Relaxed structures from a DFT study of the reaction O-H* + AlMe3 → O-AlMe2* + CH4 (first ligand exchange) on hydroxylated wurtzite ZnO(10-10), with 3.0 terminal OH, 3.0 bridging OH and 3.0 H2O per nm²

They can include metastable forms and reference structures, such as a clean host or a free molecule. Learned potentials proposed many of the starting structures, and made any amorphous part.

A slab (AlC3H41O80Zn64), relaxed in r2SCAN+rVV10 with the first 88 atoms held:
189
Lattice="12.9027 0 0 0 10.3924 0 0 0 30" pbc="T T F"
H 1.854 4.167 6.003
H 8.318 4.17 6.008
H 1.847 9.373 6
H 8.319 9.37 6.008
H 6.069 4.037 6.57
H 12.515 4.037 6.569
H 6.075 9.238 6.571
H 12.517 9.236 6.568
O 1.286 4.003 6.761
O 5.088 4.026 6.765
O 7.744 4.007 6.762
O 11.533 4.026 6.764
O 1.282 9.206 6.76
O 5.092 9.226 6.764
O 7.747 9.205 6.763
O 11.533 9.224 6.76
H 4.942 3.122 7.176
H 11.389 3.121 7.174
H 4.946 8.321 7.171
H 11.388 8.32 7.169
H 1.544 2.453 7.562
H 7.999 2.456 7.565
H 1.546 7.647 7.561
H 8.002 7.651 7.565
O 4.84 1.925 8.349
O 11.291 1.925 8.347
Zn 1.596 5.087 8.326
Zn 8.048 5.091 8.327
O 4.841 7.121 8.347
O 11.292 7.121 8.347
Zn 1.595 10.286 8.326
Zn 8.048 10.287 8.33
Zn 4.858 0.016 8.387
Zn 11.307 0.016 8.384
O 1.598 1.899 8.387
O 8.049 1.902 8.389
Zn 4.857 5.212 8.388
Zn 11.308 5.212 8.388
O 1.599 7.095 8.386
O 8.051 7.097 8.39
Zn 3.285 2.573 9.286
Zn 6.37 2.577 9.334
Zn 9.738 2.574 9.289
Zn 12.822 2.575 9.333
O 3.223 4.545 9.29
O 9.675 4.546 9.292
Zn 3.287 7.769 9.285
Zn 6.372 7.772 9.333
Zn 9.739 7.77 9.288
Zn 12.823 7.772 9.332
O 3.223 9.742 9.289
O 9.676 9.742 9.292
O 0.008 4.541 9.365
O 6.46 4.542 9.366
O 0.007 9.737 9.365
O 6.46 9.737 9.367
O 3.217 1.942 11.145
O 9.669 1.943 11.146
O 3.217 7.139 11.144
O 9.669 7.139 11.147
O 0 1.941 11.18
O 6.451 1.942 11.181
Zn 0.002 5.164 11.217
Zn 3.221 5.161 11.169
Zn 6.453 5.164 11.218
Zn 9.673 5.161 11.171
O 0 7.138 11.18
O 6.451 7.138 11.181
Zn 0.001 10.359 11.217
Zn 3.221 10.357 11.169
Zn 6.452 10.36 11.218
Zn 9.673 10.357 11.171
Zn 1.617 2.58 12.08
Zn 4.825 2.575 12.082
Zn 8.068 2.58 12.08
Zn 11.278 2.576 12.082
O 1.624 4.546 12.136
O 4.824 4.545 12.131
O 8.075 4.546 12.136
O 11.277 4.545 12.132
Zn 1.617 7.776 12.079
Zn 4.826 7.771 12.081
Zn 8.068 7.777 12.08
Zn 11.279 7.772 12.082
O 1.623 9.742 12.136
O 4.824 9.74 12.131
O 8.075 9.743 12.136
O 11.276 9.74 12.132
O 1.608 7.159 13.95
O 11.288 7.153 13.949
O 1.6 1.966 13.952
O 4.847 1.961 13.958
O 8.047 1.964 13.953
O 11.292 1.96 13.955
Zn 1.608 5.192 13.982
Zn 4.845 5.193 13.977
Zn 8.06 5.192 13.988
Zn 11.29 5.182 13.984
O 4.846 7.162 13.964
O 8.034 7.16 13.958
Zn 1.605 10.389 13.986
Zn 4.847 10.379 13.986
Zn 8.06 10.386 13.991
Zn 11.288 10.38 13.985
Zn 3.219 2.571 14.878
Zn 6.453 2.569 14.925
Zn 9.668 2.582 14.884
Zn 12.897 2.578 14.916
O 3.23 4.548 14.897
O 0.007 4.554 14.915
O 6.444 4.553 14.937
O 9.67 4.555 14.898
Zn 3.22 7.795 14.881
Zn 6.445 7.785 14.946
Zn 9.664 7.778 14.875
Zn 12.897 7.777 14.9
O 0.003 9.754 14.918
O 3.221 9.765 14.901
O 6.456 9.762 14.938
O 9.671 9.751 14.901
O 3.215 1.964 16.733
O 9.655 1.95 16.723
Zn 3.205 5.235 16.7
Zn 9.769 5.193 16.748
O 3.198 7.172 16.729
O 9.661 7.153 16.714
O 6.45 1.968 16.809
O 12.9 1.956 16.787
Zn 6.473 5.227 16.759
Zn 12.832 5.183 16.775
O 6.439 7.171 16.833
O 12.893 7.152 16.762
Zn 3.297 10.375 16.754
Zn 6.395 10.366 16.809
Zn 9.75 10.38 16.754
Zn 12.828 10.378 16.78
Zn 4.821 2.517 17.731
Zn 11.263 2.615 17.705
O 1.623 4.501 17.685
O 4.824 4.505 17.683
O 8.081 4.506 17.681
O 11.295 4.52 17.715
Zn 11.27 7.815 17.699
O 1.615 9.714 17.694
O 4.828 9.73 17.727
O 8.079 9.703 17.701
O 11.287 9.723 17.721
Zn 1.609 2.5 17.77
Zn 8.087 2.51 17.796
Zn 1.589 7.72 17.761
Zn 8.091 7.705 17.806
Zn 4.798 7.815 17.796
H 1.626 5.087 18.504
H 4.757 5.061 18.508
H 8.182 5.095 18.497
H 1.66 10.268 18.52
H 8.127 10.252 18.532
H 11.187 0.529 18.921
H 11.259 5.738 18.927
H 4.724 0.502 18.982
O 1.928 1.414 19.326
O 8.392 1.401 19.327
O 11.036 1.434 19.319
O 1.789 6.543 19.264
O 8.502 6.525 19.266
O 4.43 6.591 19.288
O 11.097 6.641 19.317
O 4.559 1.413 19.365
H 3.439 6.575 19.413
H 3.568 1.421 19.54
H 10.052 1.441 19.518
H 10.103 6.622 19.495
H 6.585 8.634 19.782
H 6.69 4.568 19.923
H 7.933 6.634 20.038
H 1.384 1.584 20.099
H 7.851 1.575 20.104
H 1.301 6.723 20.073
C 6.398 8.288 20.811
C 6.27 4.843 20.899
Al 5.311 6.601 20.934
H 5.555 4.051 21.159
H 7.368 8.311 21.321
H 5.802 9.087 21.269
H 7.092 4.756 21.619
H 3.157 5.84 22.168
H 3.256 7.601 22.166
C 3.851 6.685 22.263
H 4.217 6.666 23.294

A slab (AlC3H41O80Zn64), relaxed in r2SCAN+rVV10 with the first 88 atoms held:
189
Lattice="12.9027 0 0 0 10.3924 0 0 0 30" pbc="T T F"
H 1.854 4.167 6.003
H 8.318 4.17 6.008
H 1.847 9.373 6
H 8.319 9.37 6.008
H 6.069 4.037 6.57
H 12.515 4.037 6.569
H 6.075 9.238 6.571
H 12.517 9.236 6.568
O 1.286 4.003 6.761
O 5.088 4.026 6.765
O 7.744 4.007 6.762
O 11.533 4.026 6.764
O 1.282 9.206 6.76
O 5.092 9.226 6.764
O 7.747 9.205 6.763
O 11.533 9.224 6.76
H 4.942 3.122 7.176
H 11.389 3.121 7.174
H 4.946 8.321 7.171
H 11.388 8.32 7.169
H 1.544 2.453 7.562
H 7.999 2.456 7.565
H 1.546 7.647 7.561
H 8.002 7.651 7.565
O 4.84 1.925 8.349
O 11.291 1.925 8.347
Zn 1.596 5.087 8.326
Zn 8.048 5.091 8.327
O 4.841 7.121 8.347
O 11.292 7.121 8.347
Zn 1.595 10.286 8.326
Zn 8.048 10.287 8.33
Zn 4.858 0.016 8.387
Zn 11.307 0.016 8.384
O 1.598 1.899 8.387
O 8.049 1.902 8.389
Zn 4.857 5.212 8.388
Zn 11.308 5.212 8.388
O 1.599 7.095 8.386
O 8.051 7.097 8.39
Zn 3.285 2.573 9.286
Zn 6.37 2.577 9.334
Zn 9.738 2.574 9.289
Zn 12.822 2.575 9.333
O 3.223 4.545 9.29
O 9.675 4.546 9.292
Zn 3.287 7.769 9.285
Zn 6.372 7.772 9.333
Zn 9.739 7.77 9.288
Zn 12.823 7.772 9.332
O 3.223 9.742 9.289
O 9.676 9.742 9.292
O 0.008 4.541 9.365
O 6.46 4.542 9.366
O 0.007 9.737 9.365
O 6.46 9.737 9.367
O 3.217 1.942 11.145
O 9.669 1.943 11.146
O 3.217 7.139 11.144
O 9.669 7.139 11.147
O 0 1.941 11.18
O 6.451 1.942 11.181
Zn 0.002 5.164 11.217
Zn 3.221 5.161 11.169
Zn 6.453 5.164 11.218
Zn 9.673 5.161 11.171
O 0 7.138 11.18
O 6.451 7.138 11.181
Zn 0.001 10.359 11.217
Zn 3.221 10.357 11.169
Zn 6.452 10.36 11.218
Zn 9.673 10.357 11.171
Zn 1.617 2.58 12.08
Zn 4.825 2.575 12.082
Zn 8.068 2.58 12.08
Zn 11.278 2.576 12.082
O 1.624 4.546 12.136
O 4.824 4.545 12.131
O 8.075 4.546 12.136
O 11.277 4.545 12.132
Zn 1.617 7.776 12.079
Zn 4.826 7.771 12.081
Zn 8.068 7.777 12.08
Zn 11.279 7.772 12.082
O 1.623 9.742 12.136
O 4.824 9.74 12.131
O 8.075 9.743 12.136
O 11.276 9.74 12.132
O 8.046 7.156 13.943
O 11.29 7.153 13.946
O 1.612 1.963 13.954
O 4.832 1.958 13.958
O 8.048 1.963 13.951
O 11.295 1.96 13.955
Zn 1.618 5.191 13.989
Zn 4.831 5.185 13.987
Zn 8.058 5.19 13.984
Zn 11.294 5.182 13.98
O 1.621 7.161 13.961
O 4.821 7.16 13.972
Zn 1.627 10.385 13.992
Zn 4.829 10.375 13.988
Zn 8.061 10.39 13.986
Zn 11.293 10.383 13.982
Zn 0.004 2.571 14.91
Zn 3.22 2.596 14.891
Zn 6.444 2.571 14.913
Zn 9.668 2.579 14.873
O 0.007 4.548 14.91
O 6.45 4.548 14.908
O 3.219 4.575 14.944
O 9.673 4.551 14.89
Zn -0.001 7.79 14.876
Zn 3.215 7.762 14.948
Zn 6.447 7.787 14.897
Zn 9.664 7.783 14.859
O 3.222 9.735 14.928
O 0.008 9.764 14.918
O 6.453 9.762 14.919
O 9.674 9.754 14.9
Zn 9.747 -0.001 16.747
O 3.217 1.966 16.736
O 9.659 1.962 16.722
Zn 9.743 5.183 16.731
O 9.654 7.145 16.698
O 12.882 7.156 16.732
O 6.449 1.969 16.794
O 12.897 1.965 16.79
Zn 3.299 5.186 16.805
Zn 6.406 5.185 16.755
Zn 12.826 5.191 16.753
O 3.193 7.156 16.847
O 6.465 7.155 16.756
Zn 3.307 10.391 16.772
Zn 6.396 10.388 16.781
Zn 12.836 10.387 16.78
Zn 11.253 7.832 17.635
Zn 4.824 2.627 17.721
Zn 11.265 2.628 17.7
O 1.595 4.498 17.7
O 4.862 4.542 17.731
O 8.075 4.515 17.688
O 11.284 4.54 17.714
Zn 4.862 7.834 17.72
O 1.616 9.721 17.696
O 4.851 9.735 17.725
O 8.074 9.7 17.689
O 11.284 9.734 17.718
Zn 1.618 2.48 17.774
Zn 8.072 2.512 17.769
Zn 1.56 7.725 17.771
Zn 8.073 7.691 17.757
H 8.146 5.091 18.502
H 1.663 10.265 18.53
H 8.123 10.254 18.514
H 1.545 4.944 18.567
H 11.188 5.701 18.819
H 11.187 0.545 18.921
H 5.02 5.669 18.865
H 4.747 0.547 18.958
O 1.934 1.401 19.327
O 8.382 1.413 19.318
O 11.032 1.449 19.319
O 4.595 1.455 19.341
O 5.164 6.584 19.281
O 8.456 6.607 19.303
O 11.1 6.611 19.26
O 1.083 6.771 19.412
H 3.614 1.461 19.544
H 10.048 1.454 19.511
H 10.132 6.651 19.519
H 0.128 6.789 19.585
H 3.481 8.685 19.768
H 3.365 4.598 19.871
H 4.503 6.688 19.987
H 7.84 6.716 20.032
H 1.403 1.58 20.108
H 7.823 1.571 20.083
C 2.988 4.921 20.849
C 3.241 8.347 20.787
Al 2.089 6.708 20.981
H 2.246 4.169 21.149
H 2.637 9.159 21.212
H 4.186 8.369 21.343
H 3.825 4.795 21.547
H 0.184 7.744 22.394
H 0.087 5.99 22.462
C 0.787 6.832 22.452
H 1.269 6.843 23.435

A slab (AlC3H41O80Zn64), relaxed in r2SCAN+rVV10 with the first 88 atoms held:
189
Lattice="12.9027 0 0 0 10.3924 0 0 0 30" pbc="T T F"
H 1.854 4.167 6.003
H 8.318 4.17 6.008
H 1.847 9.373 6
H 8.319 9.37 6.008
H 6.069 4.037 6.57
H 12.515 4.037 6.569
H 6.075 9.238 6.571
H 12.517 9.236 6.568
O 1.286 4.003 6.761
O 5.088 4.026 6.765
O 7.744 4.007 6.762
O 11.533 4.026 6.764
O 1.282 9.206 6.76
O 5.092 9.226 6.764
O 7.747 9.205 6.763
O 11.533 9.224 6.76
H 4.942 3.122 7.176
H 11.389 3.121 7.174
H 4.946 8.321 7.171
H 11.388 8.32 7.169
H 1.544 2.453 7.562
H 7.999 2.456 7.565
H 1.546 7.647 7.561
H 8.002 7.651 7.565
O 4.84 1.925 8.349
O 11.291 1.925 8.347
Zn 1.596 5.087 8.326
Zn 8.048 5.091 8.327
O 4.841 7.121 8.347
O 11.292 7.121 8.347
Zn 1.595 10.286 8.326
Zn 8.048 10.287 8.33
Zn 4.858 0.016 8.387
Zn 11.307 0.016 8.384
O 1.598 1.899 8.387
O 8.049 1.902 8.389
Zn 4.857 5.212 8.388
Zn 11.308 5.212 8.388
O 1.599 7.095 8.386
O 8.051 7.097 8.39
Zn 3.285 2.573 9.286
Zn 6.37 2.577 9.334
Zn 9.738 2.574 9.289
Zn 12.822 2.575 9.333
O 3.223 4.545 9.29
O 9.675 4.546 9.292
Zn 3.287 7.769 9.285
Zn 6.372 7.772 9.333
Zn 9.739 7.77 9.288
Zn 12.823 7.772 9.332
O 3.223 9.742 9.289
O 9.676 9.742 9.292
O 0.008 4.541 9.365
O 6.46 4.542 9.366
O 0.007 9.737 9.365
O 6.46 9.737 9.367
O 3.217 1.942 11.145
O 9.669 1.943 11.146
O 3.217 7.139 11.144
O 9.669 7.139 11.147
O 0 1.941 11.18
O 6.451 1.942 11.181
Zn 0.002 5.164 11.217
Zn 3.221 5.161 11.169
Zn 6.453 5.164 11.218
Zn 9.673 5.161 11.171
O 0 7.138 11.18
O 6.451 7.138 11.181
Zn 0.001 10.359 11.217
Zn 3.221 10.357 11.169
Zn 6.452 10.36 11.218
Zn 9.673 10.357 11.171
Zn 1.617 2.58 12.08
Zn 4.825 2.575 12.082
Zn 8.068 2.58 12.08
Zn 11.278 2.576 12.082
O 1.624 4.546 12.136
O 4.824 4.545 12.131
O 8.075 4.546 12.136
O 11.277 4.545 12.132
Zn 1.617 7.776 12.079
Zn 4.826 7.771 12.081
Zn 8.068 7.777 12.08
Zn 11.279 7.772 12.082
O 1.623 9.742 12.136
O 4.824 9.74 12.131
O 8.075 9.743 12.136
O 11.276 9.74 12.132
O 1.598 1.965 13.953
O 4.847 1.961 13.957
O 8.045 1.964 13.953
O 11.288 1.961 13.955
Zn 1.609 5.196 13.983
Zn 4.851 5.182 13.986
Zn 8.055 5.187 13.994
Zn 11.281 5.182 13.982
O 1.601 7.165 13.957
O 4.852 7.155 13.959
O 8.048 7.157 13.951
O 11.29 7.154 13.956
Zn 1.608 10.388 13.986
Zn 4.85 10.38 13.984
Zn 8.058 10.387 13.991
Zn 11.286 10.381 13.982
Zn 3.222 2.59 14.866
Zn 6.452 2.581 14.93
Zn 9.662 2.582 14.883
Zn 12.894 2.586 14.901
O 0.003 4.563 14.919
O 3.219 4.563 14.901
O 6.452 4.559 14.943
O 9.671 4.555 14.907
Zn 3.231 7.781 14.868
Zn 6.457 7.774 14.932
Zn 9.662 7.78 14.88
Zn 12.891 7.777 14.902
O 0.001 9.751 14.92
O 3.221 9.751 14.894
O 6.455 9.753 14.932
O 9.672 9.753 14.902
Zn 3.319 0.015 16.729
O 3.217 1.974 16.716
O 9.652 1.958 16.726
Zn 3.312 5.187 16.742
O 3.213 7.153 16.727
O 9.664 7.153 16.721
Zn 12.813 0.006 16.769
O 6.448 1.963 16.804
O 12.882 1.973 16.777
Zn 6.39 5.187 16.814
Zn 9.74 5.189 16.759
Zn 12.813 5.181 16.77
O 6.459 7.16 16.806
O 12.899 7.154 16.795
Zn 6.396 10.381 16.798
Zn 9.745 10.387 16.752
Zn 1.617 7.778 17.635
Zn 1.613 2.471 17.731
Zn 4.823 2.631 17.719
Zn 11.25 2.628 17.707
O 1.612 4.5 17.688
O 4.822 4.54 17.737
O 8.072 4.505 17.703
O 11.285 4.535 17.728
Zn 4.836 7.833 17.726
Zn 11.253 7.828 17.709
O 4.826 9.738 17.712
O 8.08 9.701 17.689
O 11.286 9.733 17.725
O 1.617 9.753 17.67
Zn 8.069 2.506 17.792
Zn 8.081 7.699 17.801
H 8.152 5.075 18.523
H 8.129 10.249 18.521
H 1.669 10.305 18.501
H 1.626 4.918 18.564
H 4.734 0.535 18.934
H 11.187 0.541 18.921
H 4.679 5.75 18.916
H 11.224 5.742 18.919
O 1.907 1.415 19.314
O 4.577 1.442 19.327
O 8.4 1.398 19.324
O 11.037 1.445 19.324
O 8.474 6.565 19.3
O 11.078 6.645 19.323
O 4.501 6.657 19.298
O 1.971 6.823 19.391
H 3.6 1.448 19.529
H 10.051 1.447 19.52
H 10.084 6.64 19.508
H 3.003 6.744 19.452
H 6.504 8.906 19.67
H 7.837 1.522 20.094
H 1.319 1.564 20.06
H 7.925 6.698 20.081
H 1.667 7.136 20.252
H 6.591 4.794 20.464
C 6.365 8.631 20.724
Al 5.254 6.986 20.996
H 7.367 8.594 21.167
H 5.865 9.495 21.178
C 6.218 5.286 21.372
H 3.073 8.221 21.728
H 5.546 4.564 21.85
H 7.078 5.389 22.044
H 2.936 6.495 22.128
C 3.63 7.345 22.089
H 3.877 7.571 23.132

A slab (AlC3H41O80Zn64), relaxed in r2SCAN+rVV10 with the first 88 atoms held:
189
Lattice="12.9027 0 0 0 10.3924 0 0 0 30" pbc="T T F"
H 1.854 4.167 6.003
H 8.318 4.17 6.008
H 1.847 9.373 6
H 8.319 9.37 6.009
H 6.069 4.037 6.57
H 12.515 4.037 6.569
H 6.075 9.238 6.571
H 12.516 9.236 6.568
O 1.286 4.004 6.761
O 5.088 4.026 6.765
O 7.744 4.007 6.762
O 11.533 4.026 6.764
O 1.282 9.206 6.76
O 5.092 9.226 6.764
O 7.748 9.205 6.763
O 11.533 9.224 6.76
H 4.942 3.122 7.176
H 11.389 3.121 7.174
H 4.946 8.321 7.171
H 11.388 8.32 7.169
H 1.544 2.453 7.562
H 7.999 2.456 7.565
H 1.546 7.647 7.561
H 8.002 7.651 7.565
O 4.84 1.925 8.349
O 11.291 1.925 8.347
Zn 1.596 5.087 8.326
Zn 8.048 5.091 8.327
O 4.842 7.121 8.347
O 11.292 7.121 8.347
Zn 1.596 10.286 8.326
Zn 8.048 10.287 8.33
Zn 4.858 0.016 8.388
Zn 11.308 0.016 8.384
O 1.598 1.9 8.387
O 8.049 1.902 8.39
Zn 4.858 5.212 8.388
Zn 11.308 5.212 8.388
O 1.599 7.095 8.386
O 8.051 7.097 8.39
Zn 3.285 2.573 9.286
Zn 6.37 2.577 9.334
Zn 9.738 2.574 9.288
Zn 12.822 2.575 9.333
O 3.223 4.545 9.29
O 9.675 4.546 9.292
Zn 3.287 7.769 9.285
Zn 6.372 7.772 9.333
Zn 9.739 7.77 9.288
Zn 12.823 7.772 9.332
O 3.223 9.742 9.289
O 9.676 9.742 9.292
O 0.008 4.541 9.365
O 6.46 4.542 9.366
O 0.007 9.737 9.365
O 6.46 9.737 9.367
O 3.217 1.942 11.145
O 9.669 1.943 11.146
O 3.217 7.139 11.144
O 9.669 7.139 11.147
O 0 1.941 11.18
O 6.451 1.942 11.182
Zn 0.002 5.164 11.217
Zn 3.221 5.161 11.169
Zn 6.453 5.164 11.218
Zn 9.673 5.161 11.171
O 0 7.138 11.18
O 6.451 7.138 11.181
Zn 0.001 10.359 11.217
Zn 3.221 10.357 11.169
Zn 6.452 10.36 11.218
Zn 9.673 10.357 11.171
Zn 1.617 2.58 12.08
Zn 4.825 2.576 12.082
Zn 8.068 2.58 12.08
Zn 11.278 2.576 12.082
O 1.624 4.546 12.136
O 4.824 4.545 12.131
O 8.075 4.546 12.136
O 11.277 4.545 12.132
Zn 1.617 7.776 12.079
Zn 4.826 7.771 12.081
Zn 8.068 7.777 12.08
Zn 11.279 7.772 12.082
O 1.624 9.742 12.136
O 4.824 9.74 12.131
O 8.075 9.743 12.136
O 11.276 9.74 12.132
O 4.837 7.153 13.949
O 1.596 1.964 13.953
O 4.839 1.96 13.955
O 8.051 1.966 13.953
O 11.298 1.961 13.959
Zn 1.609 5.192 13.987
Zn 4.838 5.182 13.984
Zn 8.059 5.192 13.981
Zn 11.297 5.194 13.977
O 1.583 7.16 13.957
O 8.059 7.159 13.951
O 11.298 7.163 13.965
Zn 1.608 10.386 13.99
Zn 4.836 10.38 13.984
Zn 8.056 10.389 13.986
Zn 11.299 10.379 13.986
Zn 0.002 2.569 14.925
Zn 3.216 2.582 14.884
Zn 6.445 2.578 14.915
Zn 9.67 2.571 14.876
O 9.682 4.549 14.897
O 3.218 4.555 14.9
O 6.458 4.555 14.915
O 12.897 4.553 14.937
Zn 3.213 7.779 14.876
Zn 6.446 7.776 14.9
Zn 9.672 7.795 14.882
Zn 12.898 7.786 14.946
O 0.004 9.762 14.939
O 3.219 9.751 14.901
O 6.453 9.754 14.918
O 9.672 9.765 14.901
O 3.203 1.951 16.724
O 9.665 1.964 16.732
Zn 9.656 5.236 16.699
O 3.209 7.154 16.715
O 9.652 7.173 16.731
O 6.447 1.956 16.787
O 12.901 1.968 16.809
Zn 0.023 5.229 16.757
Zn 3.317 5.194 16.751
Zn 6.38 5.183 16.776
O 6.443 7.152 16.764
O 12.892 7.172 16.832
Zn 3.297 10.38 16.754
Zn 6.377 10.378 16.779
Zn 9.749 10.374 16.754
Zn 12.846 10.366 16.811
Zn 11.271 2.518 17.725
Zn 4.811 2.615 17.705
O 1.628 4.506 17.683
O 4.843 4.52 17.716
O 8.074 4.501 17.685
O 11.275 4.506 17.679
Zn 4.819 7.817 17.699
O 1.628 9.704 17.703
O 4.835 9.725 17.721
O 8.066 9.713 17.694
O 11.279 9.73 17.73
Zn 1.634 2.511 17.797
Zn 8.059 2.5 17.768
Zn 1.64 7.705 17.808
Zn 8.042 7.718 17.762
Zn 11.252 7.815 17.799
H 1.727 5.092 18.5
H 8.08 5.086 18.504
H 11.21 5.059 18.505
H 1.675 10.255 18.534
H 8.112 10.267 18.52
H 4.734 0.529 18.92
H 4.809 5.74 18.928
H 11.172 0.508 18.985
O 1.937 1.403 19.329
O 4.585 1.434 19.319
O 8.378 1.415 19.325
O 2.052 6.527 19.268
O 8.25 6.543 19.266
O 4.647 6.644 19.318
O 10.892 6.59 19.29
O 11.008 1.42 19.364
H 9.901 6.572 19.415
H 3.602 1.442 19.521
H 10.017 1.43 19.541
H 3.652 6.624 19.494
H 0.169 8.63 19.803
H 0.179 4.525 19.915
H 1.49 6.642 20.044
H 1.394 1.577 20.104
H 7.826 1.579 20.095
H 7.768 6.724 20.078
C 12.865 8.279 20.826
C 12.739 4.84 20.91
Al 11.772 6.596 20.937
H 12.057 4.054 21.259
H 12.269 9.081 21.28
H 0.923 8.289 21.353
H 0.716 4.788 21.562
H 9.601 5.849 22.144
H 9.72 7.608 22.165
C 10.303 6.684 22.257
H 10.657 6.646 23.292

A slab (AlC2H37O80Zn64), relaxed in r2SCAN+rVV10 with the first 88 atoms held:
184
Lattice="12.9027 0 0 0 10.3924 0 0 0 30" pbc="T T F"
H 1.854 4.167 6.003
H 8.318 4.17 6.008
H 1.847 9.373 6
H 8.319 9.37 6.008
H 6.069 4.037 6.57
H 12.515 4.037 6.569
H 6.075 9.238 6.571
H 12.517 9.236 6.568
O 1.286 4.003 6.761
O 5.088 4.026 6.765
O 7.744 4.007 6.762
O 11.533 4.026 6.764
O 1.282 9.206 6.76
O 5.092 9.226 6.764
O 7.747 9.205 6.763
O 11.533 9.224 6.76
H 4.942 3.122 7.176
H 11.389 3.121 7.174
H 4.946 8.321 7.171
H 11.388 8.32 7.169
H 1.544 2.453 7.562
H 7.999 2.456 7.565
H 1.546 7.647 7.561
H 8.002 7.651 7.565
O 4.84 1.925 8.349
O 11.291 1.925 8.347
Zn 1.596 5.087 8.326
Zn 8.048 5.091 8.327
O 4.841 7.121 8.347
O 11.292 7.121 8.347
Zn 1.595 10.286 8.326
Zn 8.048 10.287 8.33
Zn 4.858 0.016 8.387
Zn 11.307 0.016 8.384
O 1.598 1.899 8.387
O 8.049 1.902 8.389
Zn 4.857 5.212 8.388
Zn 11.308 5.212 8.388
O 1.599 7.095 8.386
O 8.051 7.097 8.39
Zn 3.285 2.573 9.286
Zn 6.37 2.577 9.334
Zn 9.738 2.574 9.289
Zn 12.822 2.575 9.333
O 3.223 4.545 9.29
O 9.675 4.546 9.292
Zn 3.287 7.769 9.285
Zn 6.372 7.772 9.333
Zn 9.739 7.77 9.288
Zn 12.823 7.772 9.332
O 3.223 9.742 9.289
O 9.676 9.742 9.292
O 0.008 4.541 9.365
O 6.46 4.542 9.366
O 0.007 9.737 9.365
O 6.46 9.737 9.367
O 3.217 1.942 11.145
O 9.669 1.943 11.146
O 3.217 7.139 11.144
O 9.669 7.139 11.147
O 0 1.941 11.18
O 6.451 1.942 11.181
Zn 0.002 5.164 11.217
Zn 3.221 5.161 11.169
Zn 6.453 5.164 11.218
Zn 9.673 5.161 11.171
O 0 7.138 11.18
O 6.451 7.138 11.181
Zn 0.001 10.359 11.217
Zn 3.221 10.357 11.169
Zn 6.452 10.36 11.218
Zn 9.673 10.357 11.171
Zn 1.617 2.58 12.08
Zn 4.825 2.575 12.082
Zn 8.068 2.58 12.08
Zn 11.278 2.576 12.082
O 1.624 4.546 12.136
O 4.824 4.545 12.131
O 8.075 4.546 12.136
O 11.277 4.545 12.132
Zn 1.617 7.776 12.079
Zn 4.826 7.771 12.081
Zn 8.068 7.777 12.08
Zn 11.279 7.772 12.082
O 1.623 9.742 12.136
O 4.824 9.74 12.131
O 8.075 9.743 12.136
O 11.276 9.74 12.132
O 1.601 1.963 13.952
O 4.844 1.961 13.956
O 8.047 1.963 13.952
O 11.291 1.959 13.956
Zn 1.614 5.192 13.987
Zn 4.844 5.18 13.988
Zn 8.054 5.19 13.991
Zn 11.286 5.183 13.981
O 1.601 7.161 13.952
O 4.846 7.153 13.957
O 8.044 7.159 13.953
O 11.288 7.155 13.954
Zn 1.612 10.387 13.989
Zn 4.844 10.38 13.985
Zn 8.057 10.386 13.99
Zn 11.289 10.38 13.984
Zn 3.22 2.588 14.876
Zn 6.449 2.582 14.922
Zn 9.665 2.582 14.877
Zn 12.9 2.577 14.908
O 0.002 4.555 14.915
O 3.22 4.561 14.91
O 6.454 4.56 14.938
O 9.671 4.555 14.903
Zn 3.226 7.778 14.875
Zn 6.447 7.772 14.932
Zn 9.661 7.78 14.875
Zn 12.896 7.78 14.897
O 3.223 9.749 14.901
O 0.003 9.756 14.925
O 6.454 9.751 14.927
O 9.672 9.753 14.905
O 3.214 1.956 16.718
O 9.66 1.962 16.725
Zn 9.744 5.188 16.749
O 3.207 7.156 16.728
O 9.661 7.152 16.721
Zn 3.316 10.388 16.747
Zn 12.829 0.001 16.781
O 6.451 1.956 16.792
O 12.892 1.971 16.788
Zn 3.315 5.194 16.759
Zn 6.377 5.192 16.805
Zn 12.826 5.181 16.763
O 6.444 7.164 16.809
O 12.893 7.152 16.774
Zn 6.389 10.375 16.789
Zn 9.747 10.39 16.752
Zn 4.819 2.621 17.706
Zn 11.261 2.633 17.704
O 1.613 4.499 17.683
O 4.83 4.524 17.73
O 8.072 4.515 17.702
O 11.286 4.544 17.73
Zn 1.618 7.737 17.681
Zn 11.261 7.834 17.679
O 1.62 9.728 17.681
O 4.838 9.732 17.73
O 8.075 9.705 17.698
O 11.285 9.738 17.728
Zn 1.623 2.479 17.754
Zn 8.068 2.506 17.766
Zn 8.073 7.697 17.775
Zn 4.814 7.824 17.762
H 1.626 4.971 18.537
H 8.139 5.066 18.526
H 1.677 10.265 18.517
H 8.124 10.263 18.52
H 4.746 0.536 18.927
H 11.183 0.548 18.922
H 11.22 5.727 18.873
H 4.678 5.763 18.961
O 1.946 1.419 19.322
O 4.602 1.444 19.325
O 8.383 1.421 19.326
O 11.031 1.452 19.324
O 8.454 6.627 19.332
O 11.112 6.631 19.306
O 4.513 6.671 19.321
O 1.661 6.762 19.404
H 3.623 1.453 19.532
H 10.047 1.459 19.517
H 10.135 6.657 19.529
H 0.815 6.809 19.865
H 1.403 1.578 20.099
H 7.813 1.578 20.083
H 7.898 6.781 20.1
H 3.271 9.405 20.406
Al 3.171 6.834 20.515
H 3.09 4.302 20.992
C 3.239 8.664 21.215
C 3.058 5.209 21.61
H 2.368 8.919 21.829
H 4.122 8.851 21.834
H 2.136 5.153 22.199
H 3.885 5.122 22.322
